{"formula": "hexagonal Sr3PdSn3Bi2", "sg": "P-62m", "xc": "HSE06", "calculated Eg (with SOC) [eV]": 0.00}
{"formula": "In4Se3S2", "sg": "C2/m", "xc": "HSE06", "calculated Eg (with SOC) [eV]": 0.00}